Calculated properties

the gas-phase reaction TiCl3(OtBu) → TiCl3(OH) + Me2C=CH2
functional: PBE0-D3(BJ)
remark: not checked against measurements
one-step enthalpy of the transition state relative to the reactants at 298 K: 163.1 kJ mol⁻¹
molar entropy of activation for one step at 298 K and 1 bar: 10 J/(mol K)